Computed values

crystal & symmetry & case & theory & remark & result \\
\hline
Ag$_{5}$CsTe$_{3}$ & P4$_{2}$/mnm, tetragonal & cell and ions relaxed in r2SCAN+rVV10 & G₀W₀@r2SCAN, plus r2SCAN's shift by spin-orbit coupling & - & computed minimum direct band gap 0.47 eV \\
OsTlO$_{4}$ & I4$_{1}$/a, tetragonal & 189Os Mössbauer resonance & r2SCAN & - & Os quadrupole interaction eQV_zz -8.98 mm/s; main component V$_{zz}$ of the EFG tensor at Os -12.6 ×10²¹ V/m²; asymmetry parameter of the electric field gradient at Os 0.00 \\
orthorhombic antimony selenide & - & Br$_{\mathrm{Se}}$, 4c site (0.24, 0.25, 0.23) & HSE06 & The perfect crystal gains by a distortion that a defect or a carrier set off in another calculation, so it is probably unstable at 0 K, and these numbers are for the undistorted form & (+1/-1) transition level above the valence band 0.58 eV; (+1/-1) transition level below the conduction band 0.30 eV \\
GeOSe & P2$_{1}$/c, monoclinic & - & r2SCAN+rVV10 and r2SCAN & - & polaron effective mass m$_{p}$* (holes) 5.3 m₀ \\
TaNdNaKO$_{5}$ & P4/nmm, tetragonal & W$_{\mathrm{Ta}}$, at the defect's most favorable μ limit & r2SCAN with HSE06 band edges & - & formation energy at the VBM for charge state +1 -3.40 eV; formation energy at the VBM for charge state 0 0.57 eV; formation energy at the VBM for charge state -1 5.48 eV \\
vanadium oxytrifluoride (VOF$_{3}$) & P2$_{1}$/c, monoclinic & free holes & HSE06 + spin-orbit coupling & The holes are so heavy that they may hop rather than move in bands, which the calculation assumes & (PF/τ)_max (600 K) 6.9 ×10¹⁰ W/(m K² s); (PF/τ)_max (900 K) 6.4 ×10¹⁰ W/(m K² s) \\
NiTaBaS$_{3}$ & P2$_{1}$/m, monoclinic & - & r2SCAN & - & atomic volume 19.6 Å3/atom \\
AuK$_{4}$CsAs$_{2}$ & P6$_{3}$/mmc, hexagonal & - & r2SCAN+rVV10 & - & magnitude of C$_{Q}$(Au) 784 MHz; highest zero-field quadrupole resonance frequency of the Au nuclei 392 MHz \\
trigonal SrMg$_{2}$Bi$_{2}$ (0001)/cubic GaAs (111)B junction & - & - & r2SCAN+rVV10 with HSE06 band edges & this method missed its lab check & VBO (SrMg$_{2}$Bi$_{2}$ relative to GaAs) 0.23 eV \\
ZnNi$_{9}$Fe$_{2}$ & P4/mmm, tetragonal & - & r2SCAN + spin-orbit coupling & - & MAE per unit volume -0.27 MJ/m³ \\
VCu$_{3}$Te$_{3}$S & R3m, rhombohedral & Mg$_{\mathrm{Cu}}$ & r2SCAN with HSE06 band edges & further charges may be stable & zero-phonon line for hole capture in charge state -1 0.65 eV; E$_{rel}$ (h⁺ capture at q = -1) 0.06 eV; luminescence peak if a centre of charge -1 captures a hole radiatively 0.58 eV; photoluminescence linewidth at 300 K for recombination of a valence-band hole with the defect in charge state -1 0.13 eV \\
ZnIrCa & Imma, orthorhombic & - & r2SCAN & - & magnitude of C$_{Q}$(Ir) 628 MHz; highest zero-field quadrupole resonance frequency of the Ir nuclei 314 MHz \\
brookite (titanium dioxide) & - & vanadium dopant on a titanium site, at the defect's most favorable μ limit & r2SCAN with HSE06 band edges & - & defect formation energy with E$_{F}$ halfway between the VBM and CBM -0.38 eV \\
PtCo$_{5}$Ti$_{6}$ & Immm, orthorhombic & - & r2SCAN + spin-orbit coupling & - & μ$_{orb}$ of Pt (spins ∥ c) 0.026 Bohr magnetons; μ$_{orb}$ of Pt (spins ∥ a) 0.024 Bohr magnetons \\
CaSr$_{2}$O$_{3}$ & P$\bar{3}$m1, trigonal & Eu$_{\mathrm{Ca}}$, at the defect's most favorable μ limit & r2SCAN with HSE06 band edges & - & formation energy at the VBM for charge state 0 0.08 eV \\
Pt4AgZn8 & Pmm2 & - & r2SCAN & - & main component V$_{zz}$ of the EFG tensor at Ag -1.73 ×10²¹ V/m²; asymmetry parameter of the electric field gradient at Ag 0.52 \\